Computed values

Compound, Symmetry, System, Theory, Remark, Result
MoO₂I₂* + B* → MoO₂I* + BI* on Mo(110) (23.2 B/nm² precoverage), -, slab area 1.12 × 10⁻¹⁴ cm² per cell, harmonic transition-state theory on optB88-vdW//rev-vdW-DF2, "the same calculation in rev-vdW-DF2 missed its lab check on clean surfaces' barriers; the path may rise further; only an estimate, as no saddle converged; may be too fast, as any rise to the separated fragments isn't counted", log10 of the forward rate constant in site⁻¹ s⁻¹ at 200 °C and unit coverages 4.6; log10 of the forward rate constant in site⁻¹ s⁻¹ at 300 °C and unit coverages 5.9; log10 of the forward rate constant in site⁻¹ s⁻¹ at 400 °C and unit coverages 6.9
"titanium-doped ZrO₂, antipolar orthorhombic phase (Pbca), dopant concentration 12.5% of cation sites", -, "polar-phase (001) in-plane lattice, ε∥ = 0%, this phase in its lowest-energy epitaxial orientation, single quasirandom Zr₂₈Ti₄O₆₄ supercell", r²SCAN+rVV10, not checked against measurements, "min(apc, bpc, cpc) 4.985 Å; intermediate pseudo-cubic cell parameter 5.017 Å; longest pseudocubic axis 5.260 Å"
reaction SiH3Cl* → SiH3* + Cl* on Si-terminated PtSi(011) (axes b < a < c) precovered with 6.3 Cl per nm², -, slab area 1.58 × 10⁻¹⁴ cm² per cell, rev-vdW-DF2, "not checked against measurements; the layer rearranges into a higher form than its reference, and a lower one may exist; the surface itself rearranges", "surface reaction energy ΔE, each adsorbate in its own cell 0.55 eV"
3C-carborundum, -, "platinum on the silicon site, lowest formation energy configuration for each q", r²SCAN, the spin is unsure; not checked against measurements, "elastic dipole P at charge -1, Fermi level at the valence band maximum, with Pij = P δij (positive for expansion of the host) 10.7 eV"
β-Si3N4(0001) with 6.0 NH2 and 6.0 NH per nm², -, "reaction Ta-N-H* + AlMe3 → Ta-N-AlMe2* + CH4 (next cycle's ligand exchange; following N-H* + TaCl5 → N-TaCl4* + HCl and then N-TaCl4* + NH3 → N-TaCl3(NH2)* + HCl and then N-TaCl3(NH2)* + NH3 → N-TaCl2(NH2)2* + HCl and then N-TaCl2(NH2)2* + NH3 → N-TaCl(NH2)3* + HCl and then N-TaCl(NH2)3* + NH3 → N-Ta(NH2)4* + HCl; the grafted Ta is bonded to one NH of the surface), 1.50 nm² cell", HSE06-D3(BJ)//r²SCAN+rVV10, not checked against measurements, "initial-state adsorption energy ΔE_ads (negative if energetically favourable) -1.74 eV; final-state energy with the by-product desorbed, referenced to the isolated reactants -2.31 eV; energy of reaction ΔEr at the most favourable site studied (reactants and products both separated) -2.38 eV; reaction energy ΔEr before product desorption, referenced to the separated reactants -2.42 eV; energy cost of releasing the product molecule from the surface into the gas phase 0.11 eV"
cubic boron monoarsenide, F4̄3m, "cobalt interstitial, 1 × 10^20 defects per cm^3, each with charge +1 and 2 unpaired electrons, no phonon scattering by free carriers", r²SCAN + T-matrix and Boltzmann transport, this method missed its lab check on dopants that give free carriers; leaves out scattering by the defect's spin or reorientation, lattice thermal conductivity (LTC) at T = 200 K 214 W/m·K; lattice thermal conductivity (LTC) at T = 400 K 124 W/m·K; lattice thermal conductivity (LTC) at T = 600 K 95.9 W/m·K
reaction CH3OH* → CH3* + OH* on Ir(111) precovered with 2.5 Me-amd per nm², -, "1.61 nm² cell, Me-amd: N,N'-dimethylacetamidinate", harmonic transition-state theory on rev-vdW-DF2, "this method missed its lab check on clean surfaces' barriers; a lower path, on which other bonds change too, may exist", "log10 of the forward rate constant in s⁻¹ at 200 °C -8.8; log10 of the forward rate constant in s⁻¹ at 300 °C -5.1; log10 of the forward rate constant in s⁻¹ at 400 °C -2.5; base-10 logarithm of the per-site reverse rate constant in s⁻¹ at 300 °C and unit coverages -5.9; log10 of the reactive sticking probability at 300 °C, assuming no blocking by the layer -14.9"
adsorbate-free Pt(111) surface, -, "ordered monolayer of the phosphonic acid C11H25O4P (R-PO(OH)2 → RPO3H* + ½ H2, R = 11-hydroxyundecyl)", rev-vdW-DF2, "this kind of calculation missed its lab check; at one density or more, includes a rearrangement of the surface", "molecular areal density of lowest energy per molecule (candidates 3.75, 4.28 and 5) 3.75 molecules/nm²"
HfZrO4, Pc, "Sr on Hf's site next to Ti on Hf's site, polar orthorhombic phase, Hf and Zr in alternate (001) planes, charge -1, spin 1/2, about C1 symmetry, nucleus: Zr with 7 O at 2.02 to 2.30 Å, 3.97 Å from the atom with the most spin", r²SCAN on HSE06 geometries, this charge is never the stable one; the isotropic part is numerically unsure by about 3 MHz; the isotropic part lacks core polarization; in a test radical the isotropic part was over 25% off the all-electron value, isotropic hyperfine parameter a for zirconium-91 -17.0 MHz
O vacancy in the vicinity of the a-SiO₂/a-La₂O₃ interface, -, "distance to interface 1 = 0.5 Å, in a-La₂O₃, nearest neighbors 2 × La, 1 × Si", HSE06, one site in one model; not converged with the cell's size; this method missed its lab check, "E(+1/0) − EV, with EV of amorphous La₂O₃ 2.14 eV; (+1/0) charge transition level below the CBM of amorphous La₂O₃ 2.58 eV; E(+1/0) − EV, with EV of amorphous SiO₂ 4.20 eV; (+1/0) charge transition level below the CBM of amorphous SiO₂ 3.27 eV"
reaction Ru(hfac)2(CO)2* → Ru(hfac)(CO)2* + hfac* on Ru(0001) precovered with 5.0 O per nm², -, "1.59 nm² cell, hfac: hexafluoroacetylacetonate", harmonic transition-state theory on r²SCAN+rVV10//rev-vdW-DF2, "the same calculation in rev-vdW-DF2 missed its lab check on clean surfaces' barriers; the barrier may be too high, as the path starts above the reactants' lowest state; any barrier to entering the layer is left out; DFT didn't follow the whole path; may be too fast, as any rise to the separated fragments isn't counted", "log10 of the reactive sticking probability at 300 °C, assuming no blocking by the layer 0.0"
Ge_i in amorphous Cu₅₀Ta₅₀, -, "largest-void insertion with ionic relaxation, mean of the per-site values", PBEsol on r²SCAN geometries, not checked against measurements; a learned potential made the glass, "solution energy relative to bulk Ge -0.34 eV; solution energy at the saddle point of the lowest-barrier hop, relative to bulk Ge 0.53 eV"
wurtzite zinc(II) oxide, P6₃mc, "technetium on the zinc site, total magnetic moment 2 μB for q = +3 and 1 μB for q = +2", HISS, the spin is unsure; such values missed their lab check, "Eem for electron capture at q = +3 (vertical, if radiative) 0.93 eV; optical ionization energy (vertical) for electron detrapping from charge +2 2.84 eV; vertical PL energy, valence band hole captured by the defect at q = +2 0.62 eV; E_abs for hole photoemission to the valence band from q = +3 (vertical) 2.53 eV"
SiH₂I on Si-terminated TaSi₂(101̄2) with 11.8 preadsorbed Si atoms per nm², -, slab area 1.53 × 10⁻¹⁴ cm² per cell, RPBE//rev-vdW-DF2, the same calculation in rev-vdW-DF2 missed its lab check on clean surfaces, E_f [SiH₄(g)/HI(g)/H₂(g) reference] -1.01 eV; weakening of adsorption relative to the clean surface (positive if weaker) -0.04 eV
OH-terminated amorphous SiO₂ (4.1 OH nm⁻²), -, "surface O atom (bonded to Si, and to Ta of the adsorbate; accepting an H bond from O; 0.2 Å below the adsorbate-free surface's top heavy atom; one of 2 alike) beside the adsorbed product of the step O-H* + O-Ta(NMe2)4* → (O)2Ta(NMe2)3* + HNMe2 (earlier: Ta(NMe2)5 binds at O-H and loses NMe2 as HNMe2), θ = 0.69 nm⁻²", r²SCAN on r²SCAN+rVV10 geometries, "one small patch, and a learned potential made the glass; the surface is metastable, as it has a lower form; the product may have lower forms", "net Bader charge of the oxygen atom in the ground state -1.50 e; O Bader charge (core-hole state, incl. hole charge) -0.87 e; initial-state ΔBE(O 1s) range across like atoms (max − min) 0.23 eV"
"amorphous mixed oxide of indium, gallium and zinc in the atomic proportions 3:2:1", -, "O atom (bonded to 2 In and 1 Ga; 3.20 Å from the defect) at an O vacancy (charge +2; the missing O was bonded to 4 In; nearest metals In at 2.4 Å, In at 2.4 Å, In at 2.6 Å, In at 2.7 Å and Ga at 3.3 Å)", r²SCAN, "not checked against measurements; a learned potential made the glass; includes a lasting rearrangement of the glass; without the cell's charged background, about 0.2 eV higher per unit of positive charge; with the core hole its sign may differ", "O 1s binding energy shift in the initial-state approximation, relative to the O mean in the pristine film 0.00 eV; initial-state oxygen 1s core-electron binding energy minus that of the same atom without the defect -0.12 eV"
isolated N adatom on the bare GaAs(110) surface, -, -, HSE06//r²SCAN+rVV10, "the same calculation in r2SCAN+rVV10 missed its lab check on barriers; the adatom is metastable, as it's lower once it enters or rearranges the surface; it may sink or react before it hops", "ΔE_hop, easy direction 1.369 eV; hopping diffusion barrier along the second easiest direction 2.230 eV"
aluminium (Al), Fm3̄m, "Sn randomly substituted for Al, concentration of 25.0 per 100 host sites, no thermal vibrations, isotropic average", PBEsol + Kubo-Greenwood, "the lattice partly rebuilt itself on relaxing; a cell changed shape, which a film might not allow", ρ0 17.8 uOhm cm; residual electrical resistivity normalized by defect concentration 0.71 μΩ cm per % of sites
the reaction tmm* → CH2C(CH)CH2* + H* on Al/Ru-terminated RuAl(110), -, tmm: trimethylenemethane, harmonic transition-state theory on rev-vdW-DF2, this method missed its lab check on barriers, log10 of the forward rate constant in s⁻¹ at 200 °C 9.1; log10 of the forward rate constant in s⁻¹ at 300 °C 9.7; log10 of the forward rate constant in s⁻¹ at 400 °C 10.2; base-10 logarithm of the per-site reverse rate constant in s⁻¹ at 300 °C and unit coverages 8.4
otherwise clean Ge(001)-2×1, -, "reaction NH2* → NH* + H* (decomposition of an adsorbed fragment; the group's H moves to a surface Ge atom that is two bonds from its site, and its N atom bonds to a surface Ge atom that is bonded to its site) at neighbouring atoms of two dimers in one row (Ge-NH2 and Ge-H), 2.56 nm² cell", r²SCAN+rVV10, -, zero-point correction to the activation barrier -0.15 eV
wurtzite gallium(III) nitride, P6₃mc, "cadmium on the gallium site next to a vacant gallium site, spin magnetic moments of 2 and 3 μB in charge states 0 and -1, respectively, metastable in charge state 0", HSE06, "the same atoms are lower as another defect; may be a broken-symmetry spin state; the spin is unsure; the carrier's state changes on the way, so the curve is extrapolated; the carrier changes its orbital on the way; from an extrapolated curve; such barriers missed their lab check, and real ones can be far lower", "classical activation energy for electron capture at charge 0, from the CC diagram 2.13 eV"
an interstitial O2 molecule in amorphous In-Zn oxide (In:Zn = 1:2), -, "at a site beside a void where it rests at charge 0 as a triplet O2 molecule, with O bonded to Zn at 2.25 Å, Zn at 2.41 Å, and O bonded to no metal, Fermi level at the conduction band minimum, against O2 gas", r²SCAN, "a learned potential made the glass; not checked against measurements, and a related check on crystals missed; without dispersion; one site in one model; includes a lasting rearrangement of the glass", ΔEf (charge -1) 0.55 eV
zinc-blende InP, F-43m, "Mg on In's site next to P on In's site, charge 0, spin 1/2, about C1 symmetry, nucleus: In with 4 P at 2.54 to 2.61 Å, 6.46 Å from the atom with the most spin", DD-PBE0 on HSE06 geometries, the isotropic part lacks core polarization, isotropic part of the ¹¹⁵In hyperfine interaction 141 MHz; b(¹¹⁵In) (A∥ = a + 2b) 6.69 MHz
bixbyite indium sesquioxide, Ia3̄, "nitrogen on the oxygen site next to titanium on the indium site, charge +3, spin 1/2, on the In site with 6 O at a mean 2.19 Å, about C1 symmetry, nucleus: In with 5 O at 2.11 to 2.18 Å, 2.63 Å from the atom with the most spin", PBEsol on HSE06 geometries, the isotropic part lacks core polarization, isotropic part of the ¹¹⁵In hyperfine interaction -18.7 MHz; b(¹¹⁵In) (A∥ = a + 2b) 7.16 MHz
hexagonal lanthanum(III) oxide, P3̄m1, "carbon on the lanthanum site, spin magnetic moments of 1 and 0 μB in charge states 0 and -1, respectively, metastable in charge state 0", DD-r²SCAN, it has rearranged away from the named sites; one charge is never the lowest (negative U); one vibration describes it poorly; such values missed their lab check, Huang–Rhys factor S for relaxation in charge state 0 from the geometry of charge state -1 55; effective vibrational energy ħΩ of the charge 0 state along the 0/-1 configuration coordinate 33 meV; Huang–Rhys factor S for relaxation in charge state -1 from the geometry of charge state 0 40; effective vibrational energy ħΩ of the charge -1 state along the 0/-1 configuration coordinate 47 meV
"fluorinated anatase TiO2(001), with 4.7 terminal F per nm²", -, "recoil ejection of Ti from the surface, kick along the outward normal to the Ti atom, which has 5 Ti-O bonds to the surface and lies 1.67 Å below the highest atom, 1.28 nm² cell at 0 K, one trajectory after a recoil of 15.93 eV, the departing fragment being the kicked atoms with any ligands that hung on them, less any that have broken away", r²SCAN molecular dynamics, -, magnetic moment within the departing fragment's atomic spheres at 88.8 fs 0.00 μB; magnetic moment within the departing fragment's atomic spheres at 121.8 fs 0.00 μB; magnetic moment within the departing fragment's atomic spheres at 151.75 fs 0.00 μB
the gas-phase protolysis Ta(CH3O)2(OH)3 + H2O → Ta(CH3O)(OH)4 + CH3OH, -, -, PBE0-D3(BJ)//ωB97X-D3(BJ), the same calculation in ωB97M-V missed its lab check on transition metals' reaction enthalpies, enthalpy of reaction at 298 K 15.1 kJ mol⁻¹
gaseous AlMe2(OPh), -, name: dimethyl(phenoxo)aluminium, G0W0@ωB97X-D3(BJ)//ωB97X-D3(BJ), not checked against measurements, "binding energy of occupied level 20, counted from the highest, with levels of like energy grouped 23.2 eV; binding energy of occupied level 21, counted from the highest, with levels of like energy grouped 26.1 eV; binding energy of occupied level 22, counted from the highest, with levels of like energy grouped 30.9 eV"
the aqueous oxidation of the Si-Ge bond of SiH2(GeH3)-GeH3 (a cluster model of SiGe) by Cl2, -, "3 further explicit waters, etchant at 1 mol/L, one-step oxidation", LC-ωPBE-D3(BJ)/SMD//B3LYP-D4, this method missed its lab check, ΔG(separated reactants → reactant complex) at 25 °C 28.2 kJ mol⁻¹; transition-state free energy relative to infinitely separated reactants at 25 °C (Si–Cl and Ge–Cl bonds form as Si–Ge and Cl–Cl bonds break) 120.6 kJ mol⁻¹; Gibbs energy ΔG of the post-reactive complex relative to the reactants at infinite separation (25 °C) -321.9 kJ mol⁻¹
trimolybdenum silicide (Mo₃Si), Pm3̄n, "rhodium diffusion by exchange with a vacancy, on the Mo sublattice, in a pair with one Mo vacancy", RPBE on r²SCAN geometries, not checked against measurements, impurity–vacancy binding energy (positive if attractive) 0.75 eV
InGaZnO4, P2/m, "Si on Ga's site next to interstitial F, with its cations ordered, net spin 2 μB at charge +2 and 1 μB at charge +1", DD-r²SCAN, the same atoms are lower as another defect; the pair isn't bound at some charges, (2+/1+) level relative to the valence band maximum 0.80 eV; (2+/1+) level's depth below the conduction band minimum 3.29 eV
β-Ga2O3, C2/m, "Li on Ga's site next to Zr on Ga's site, charge 0, spin 1/2, on the Ga site with 4 O at a mean 1.84 Å and the Ga site with 6 O at a mean 2.00 Å, about C1 symmetry, nucleus: Ga with 4 O at 1.81 to 1.89 Å, 1.89 Å from the atom with the most spin", r²SCAN on HSE06 geometries, the isotropic part lacks core polarization; in a test radical the isotropic part was over 25% off the all-electron value, A_iso(⁶⁹Ga) -82.6 MHz; axial hyperfine coupling constant b of ⁶⁹Ga (with A∥ = a + 2b) 1.48 MHz